CoCl2(10-14) slab, top Co atom (originally bonded to 5 Cl) carrying 1 H (the surface has 1 Cl fewer), cell area 1.49 nm² | r²SCAN+rVV10 (remark: another spin state is close in energy) | q_Bader(Co): 1.15 e | Δz(Co), outward positive: -0.40 angstrom | shortest Co–surface bond length: 2.34 angstrom | CN of Co to the surface (remaining bonds, excluding ligands): 4
InAs, Co at the In position | r²SCAN+rVV10 | Bader charge on Co for defect charge state q = 0: 0.56 e | Bader charge on Co for defect charge state q = -1: 0.58 e
wurtzite BeO [#186], interstitial Co atom | r2SCAN | Bader charge on Co for defect charge state q = +3: 1.36 e | Bader charge on Co for defect charge state q = +1: 0.58 e | Bader charge on Co for defect charge state q = 0: -0.14 e | Bader charge on Co for defect charge state q = -1: -0.76 e | Bader charge on Co for defect charge state q = -2: -0.65 e | Bader charge on Co for defect charge state q = -3: -2.21 e
2H-WS2 [#194], interstitial Co atom | r²SCAN+rVV10 | Bader charge on Co for defect charge state q = +1: 0.69 e | Bader charge on Co for defect charge state q = 0: 0.49 e | Bader charge on Co for defect charge state q = -1: 0.37 e
Co(0001) with an adatom, added Co atom (originally bonded to 3 Co) carrying 2 PF3, 1.31 nm² cell | r²SCAN+rVV10 (remark: a state may be metastable) | q_Bader(Co): 0.01 e | Q_Bader(ligands, total): -0.18 e | Δz(Co), outward positive: 0.11 angstrom | shortest Co–surface bond length: 2.26 angstrom | CN of Co to the surface (remaining bonds, excluding ligands): 3